Calculated properties

LAK on r²SCAN geometries predicts that an In atom (bonded to 5 O at 2.07 to 2.20 Å) in amorphous oxide with a metal composition of In:Ga:Zn = 5:1:6 (quenched sample no. 1, free of defects) (remark: such values missed their lab check, which had only other elements; a learned potential made the glass) has a nuclear quadrupole interaction constant C_Q(¹¹⁵In) of 176 MHz.
r²SCAN+rVV10 predicts that B1 MgO with 2 substitutional Be on the Mg sublattice per 16-formula-unit supercell (+1% equibiaxial strain in the (001) film plane, single quasirandom cell in space group P1, a ≤ b in the pseudocubic frame) (remark: not checked against measurements; includes local shifts around the defects) has an avg. Mg polar shift ∥ a of 0.029 Å, a b component of the average Mg polar displacement of 0.015 Å, a mean Mg polar displacement ⟨u$_c$⟩ of 0.024 Å and a polarization P from ionic displacements and formal charges of 20.0 μC/cm2.
r²SCAN with HSE06 band edges gives the Pt$_{i}$ defect in diamond (C) (remark: a lower state may be missing; spin-orbit coupling matters here, and is left out; less sure for a partly filled d or f shell; the host's gap may be too narrow; not converged with the cell's size) an E(+1/0) - E$_{VBM}$ of 2.03 eV, an E$_{CBM}$ - E(+1/0) of 3.27 eV, an E(0/−1) - E$_{VBM}$ of 3.31 eV and an E$_{CBM}$ - E(0/−1) of 1.99 eV.
transition-state theory on optB88-vdW//r²SCAN+rVV10 predicts that the reaction [C4H8O]H* + MoO2Cl2 → [C4H8O]MoO2Cl* + HCl at a full inhibitor layer of butanal (bound by butanal + H* → C4H9O*; 3.0 per nm²) on hydroxylated monoclinic ZrO2(-111), with 4.5 bridging OH per nm² (1.33 nm² cell, gas at 10 Pa) (remark: not checked against measurements; with estimated vibrations) has a k$_B$ T² d ln k/dT for the reaction from the adsorbed state at 400 °C of 0.28 eV, a log10(k/s⁻¹) from the adsorbed state at 400 °C of 11.1, a log10 of the back-reaction rate constant in s⁻¹ at 400 °C of 8.3 and a lg of the reactive collision probability at the surface at 400 °C of 0.0.
r²SCAN gives the H$_{i}$ defect in AlN (global-minimum configuration found for each charge state) (remark: not checked against measurements) a relaxation volume in charge state +1 with the Fermi level at the valence band maximum of 5.5 Å^3, a relaxation volume at charge +1, Fermi level at the bottom of the conduction band of 12.3 Å^3, a dE_f/dε_∥ ((001) biaxial strain, tension positive, charge state +1, E$_F$ = E$_{VBM}$) of 6 meV/% and a dE_f/dε (uniaxial stress ∥ [100], tensile ε > 0, q = +1, E$_F$ = E$_{VBM}$) of 2 meV/%.
r²SCAN with semicore states gives an O atom (bonded to 2 In and 2 Zn at 1.97 to 2.31 Å) in amorphous In-Ga-Zn oxide (In:Ga:Zn = 4:2:3) (defect-free, quenched sample 4) (remark: such values missed their lab check; a learned potential made the glass) a ¹⁷O NMR quadrupolar coupling parameter C_Q of 2.72 MHz.
r²SCAN on r²SCAN+rVV10 geometries gives one CO2 molecule in hydrogenated amorphous SiC with 42 atomic percent hydrogen (simulated as Si$_{40}$C$_{44}$H$_{60}$) (bottleneck aperture in one simulation box, ringed by 9 Si and 9 C atoms, centered 1.19 Å from the closest atom of the empty glass, 1.90 Å C-to-H closest contact) (remark: not checked against measurements; the glass is a bond-switching model; for the intact gas, which may also react with the glass) an overall permeation barrier along the optimal minimum-energy path (MEP) through the glass, referenced to the isolated gas species of 2.52 eV and a bottleneck energy of the easiest diffusion path through the glass, relative to the most stable site of 2.03 eV.
r²SCAN with semicore states gives a Zn atom (bonded to 4 O at 1.90 to 2.12 Å) in amorphous indium-zinc oxide (1:3 In:Zn) (quenched sample no. 4, free of defects) (remark: such values missed their lab check; a learned potential made the glass) a ⁶⁷Zn quadrupolar coupling constant C_Q of 24.3 MHz.
GGA-PBEsol gives a single W adatom on Au(1 ML, pseudomorphic)/Ru(0001) (remark: not checked against measurements; the adatom is metastable, as it's lower once it enters or rearranges the surface; functionals disagree on its spin; the added element's arrangement is assumed) a hopping barrier along the easiest diffusion direction of 0.146 eV and an exchange diffusion barrier with a surface atom of 0.464 eV.
scalar-relativistic MP2 predicts that a single gas-phase pair of neutral Co and Zr atoms (lowest potential curve found, separated-atom asymptote set to zero) (remark: not checked against measurements) has an E$_{int}$ at R = 0.8 Å of 290.3 eV and an E$_{int}$ at R = 0.9 Å of 164.0 eV.
GGA-PBEsol gives Ca/W co-doped tetragonal Hf$_{0.5}$Zr$_{0.5}$O$_2$ (P42/nmc) with 6.25% Ca and 6.25% W on the cation sites (cell and ions relaxed to zero stress, single Hf$_{14}$Zr$_{14}$Ca$_2$W$_2$O$_{64}$ SQS cell) (remark: not checked against measurements; the tetragonal cell is distorted, and is tetragonal only on average) a pseudocubic short-axis length of 5.075 Å, an intermediate axis length of the pseudocubic unit cell of 5.082 Å and a longest edge of the pseudocubic cell of 5.219 Å.
r²SCAN+rVV10 predicts that an In adatom on suspended graphene containing a divacancy (DV) (in the ground-state configuration) (remark: the spin state depends on the k-mesh) has a Hirshfeld magnetic moment of In of 0.15 Bohr magnetons and a total magnetization of 1 Bohr magnetons.
transition-state theory on PBE0-D3(BJ) on r²SCAN+rVV10 geometries predicts that one NO molecule in amorphous SiO2 (remark: not checked against measurements; a learned potential made the glass; the search can miss sites where the gas takes an electron or reacts; uncertain by an order of magnitude or more; a real film may be far more permeable) has a log10 of the permeability coefficient in mol/(m·s·Pa) at infinite dilution and 25 °C, median over 5 simulation cells of -27.8, a log10 of the permeability coefficient in mol/(m·s·Pa) at infinite dilution and 200 °C, median over 5 simulation cells of -23.2, a log10 of the permeability coefficient in mol/(m·s·Pa) at infinite dilution and 400 °C, median over 5 simulation cells of -20.8 and a log10 of the permeability coefficient in mol/(m·s·Pa) at infinite dilution and 900 °C, median over 5 simulation cells of -18.3.
r²SCAN predicts that the polar Pca2₁ phase of ZrO$_2$ with 3.12 cat.% Sr and compensating vacancies on 1.56% of O sites (on a (001) polar-phase template at 0% epitaxial strain, in its own energetically favored orientation, one Zr$_{31}$SrO$_{63}$ quasirandom configuration) (remark: not checked against measurements) has a pseudocubic short-axis length of 5.078 Å, an intermediate axis length of the pseudocubic unit cell of 5.121 Å and a longest edge of the pseudocubic cell of 5.297 Å.
HSE06 on r²SCAN geometries gives an O atom (bonded to 1 Ga and 3 Zn; 2.58 Å from the defect) at interstitial H (charge -1; as H on metal; nearest metals Zn at 1.8 Å, In at 2.0 Å, In at 2.4 Å, Ga at 2.7 Å and Ga at 2.7 Å) in amorphous InGaZnO4 (cooled at 3 K/ps) (remark: such values missed their lab check; a learned potential made the glass; usually not the lowest form at this charge) a ¹⁷O NMR quadrupolar coupling parameter C_Q of 1.87 MHz.
RPBE//rev-vdW-DF2 predicts that an adlayer of NH3 on N-terminated ε-TaN(10-11) (1.12 nm² cell) (remark: not checked against measurements) has a coverage-averaged adsorption energy at 0.9/nm², per adsorbate, negative when stable of -1.22 eV, a coverage-averaged adsorption energy at 3.6/nm², per adsorbate, negative when stable of -1.04 eV, a coverage-averaged adsorption energy at 4.5/nm², per adsorbate, negative when stable of -0.77 eV and a coverage-averaged adsorption energy at 5.4/nm², per adsorbate, negative when stable of -0.56 eV.
HSE06 gives BaGa$_2$H$_2$ (space group P$\bar{3}$m1, no. 164) (after r2SCAN structural relaxation) (remark: its Fermi surface is small, so slight doping could change this greatly) an average carrier speed at the Fermi level of 5.19 ×10⁵ m/s.
r²SCAN predicts that Cd-doped GaN (P63mc, 2.08% of Ga sites substituted, 9.2×10²⁰ cm⁻³) (periodically doped with neutral impurities, r2SCAN cell parameters from before doping, excluding SOC) (remark: not checked against measurements) has a number of free holes per dopant atom of 1.
ωB97X-D3(BJ) gives gaseous ZrCp2⁻ (quartet, anion of: bis(cyclopentadienyl)zirconium) a min. Zr-C distance (centre to ligand) of 2.457 Å, a longest Zr–C distance from the central atom to a ligand of 2.515 Å and a centroid–Zr–centroid angle of the Cp rings of 148 deg.
r²SCAN+rVV10 predicts that Pca2₁ HfO$_2$ (biaxially strained (-3%) (011) film, monodomain state, direction 1 the long axis and direction 3 the polar axis, with P measured from fluorite) (remark: not checked against measurements) has a d$_{33}$,f along the film normal of -0.36 pm/V.
rev-vdW-DF2//r²SCAN+rVV10 predicts that the reaction SiH2Cl* → SiHCl* + H* (decomposition of an adsorbed fragment; the group's H moves to a surface Ge atom that is bonded to its site, and its Si atom bonds to a surface Ge atom that is bonded to its site) at neighbouring atoms of two dimers in one row (Ge-SiH2Cl and Ge-Cl) on otherwise clean germanium (001)-(2×1) surface (surface cell area 2.56 nm²) (remark: r2SCAN+rVV10 missed its lab check on barriers; a state with two lone dangling bonds may have a lower, spin-polarized form) has an activation barrier from the start of the path of 0.76 eV and an activation energy for the back reaction of 0.25 eV.
LAK on r²SCAN geometries predicts that an O atom (bonded to 4 In; 2.82 Å from the defect) at interstitial H (charge +1; as a hydroxyl; nearest metals In at 2.7 Å, In at 2.8 Å, In at 2.8 Å, Ga at 3.0 Å and In at 3.2 Å) in amorphous In-Ga oxide (In:Ga = 3:1) (remark: such values missed their lab check; a learned potential made the glass; includes a lasting rearrangement of the glass) has a ¹⁷O NMR quadrupolar coupling parameter C_Q of 2.03 MHz.
r²SCAN gives monoclinic (P21/c) HfO2 with Gd on 12.5% of the cation sites, Ti on 6.25% of the cation sites and compensating vacancies on 3.12% of the O sites (stress-free, one quasi-random Hf26Gd4Ti2O62 cell) (remark: not checked against measurements) an average ion-clamped dielectric constant ε$_∞$ of 4.54.
PBEsol on rescaled r²SCAN geometries (VASP) predicts that Ga_In at the (111) intrinsic stacking fault in InSb (space group F$\bar{4}$3m, no. 216) (charge state 0) (remark: not checked against measurements) has a segregation energy at the site closest to the fault plane (negative = bound) of 0.021 eV and a segregation energy at the lowest-energy site near the fault (negative = bound) of 0.007 eV.